First-principles data

Compound  Case  Functional  Remark  d$_{min}$(Zn–O) [Å]  d$_{max}$(Zn–O) [Å]
hydroxylated wurtzite ZnO(0001), with 5.6 bridging OH per nm²  surface Zn atom (bonded to 3 O; 1.5 Å below the adsorbate-free surface's top heavy atom) beside intact adsorbed Si2H6, coverage 0.92 per nm²  r2SCAN+rVV10  the slab has an unscreened polarization field; at best metastable, as a reacted form is lower; a bond of the surface opens  1.91  1.92